First-principles data

compound  space group  theory  net magnetic moment μ [μ_B/atom]
Sr3Pt3Zn2  Cmcm  r²SCAN  0.00
LaGe (lanthanum monogermanide)  Cmcm  r²SCAN  0.00